DFT results

| crystal | symmetry | functional | remark | highest zone-center phonon [cm-1] |
|---|---|---|---|---|
| SnGeTe3 | P-31m, #162 | BEEF-vdW | without LO-TO splitting | 250 |
| Rb2PdO2 | Immm | SevenNet-0 (machine-learned potential) | without LO-TO splitting | 445 |
| Ru3CoNiAl5 | P4mm, #99 | DFT-PBEsol | without LO-TO splitting | 389 |
| FePt2Ni2 | R3m, #160 | DFT-PBEsol | without LO-TO splitting | 287 |
| strontium hexafluorogermanate (SrGeF6) | Fm-3m, #225 | PET-MAD-S 1.6 (machine-learned potential) | without LO-TO splitting | 656 |
| PbZnTe2 | R3m | rVV10 | without LO-TO splitting | 189 |
| Ni2AuIn | P6mm | PET-OMat-S (machine-learned potential) | without LO-TO splitting | 252 |
| YScSe2 | R3m, #160 | DFT-PBEsol | without LO-TO splitting | 252 |
| Pb2CdSSe2 | Imm2, #44 | PET-OMat-S (machine-learned potential) | without LO-TO splitting | 176 |
| TaNb4Mo5 | P4/mmm | DFT-PBEsol | without LO-TO splitting | 260 |
| Zr3NiCu2Al3 | P-62m, #189 | SevenNet-l3i5 (machine-learned potential) | without LO-TO splitting | 312 |
| La4Bi2AsN2 | C2/m, #12 | PET-OMat-S (machine-learned potential) | without LO-TO splitting | 525 |
| TiNb2Mo3 | Cmm2, #35 | DFT-PBEsol | without LO-TO splitting | 255 |
| Rh2In9 | P2_1/c, #14 | PET-OMAD-S (machine-learned potential) | without LO-TO splitting | 218 |
| PtIn5 | I4/mcm, #140 | PET-OMat-S (machine-learned potential) | without LO-TO splitting | 161 |
| Zr6C5O | C2/m | DFT-PBEsol | without LO-TO splitting | 652 |